Calculated properties

α-cristobalite SiO$_2$(101) with a single-silanol density of 4.9 nm⁻², band of the Si-O stretch of O bonded to Hf and Si (mixed with the symmetric Hf-O stretch of O bonded to Hf and Si; the higher in wavenumber of 2 such; one mode per cell) at the reacting site after the step Hf-O-H* + SiCl4 → Hf-O-SiCl3* + HCl (earlier: HfCl4 binds at O-H and loses Cl as HCl, then H2O replaces the grafted group's Cl with OH, releasing HCl (three times)), 1.6 nm² per periodic cell | r2SCAN+rVV10 (remark: not checked against measurements; the product may have lower forms) | infrared intensity (per cell, field normal to the surface) 150 km/mol
Si(111), with one H on each top Si atom, band of the twist of CH2 bonded to C and N (3 modes per cell) at the reacting site after the step Si-H* + Hf(NEtMe)4 → Si-Hf(NEtMe)3* + HNEtMe, 1.2 nm² cell | rev-vdW-DF2 (remark: not checked against measurements; the product may have lower forms) | infrared intensity (per cell, field normal to the surface) 1.6 km/mol